Calculated properties

RbGeSbBr6 in P312
functional: DD-RSH-CAM
calculated largest energy gap near the Fermi level: 4.279 eV
calculated highest occupied to lowest unoccupied eigenvalue gap: 4.279 eV

Sc₅Si₃ in P6₃/mcm
functional: MS2
density of states within about 0.4 eV of the Fermi energy: 0.589 states/eV per atom

CaMg₂ZnN in P4/mmm
functional: LDA
density of states within about 0.4 eV of the Fermi energy: 0.463 states/eV per atom

(001) Ta₅NbMo₆ surface in Immm, thickness t = 6.8 Å
functional: LDA
remark: doubtful: it includes the strain energy of another functional's geometry
surface energy: 3.41 J/m^2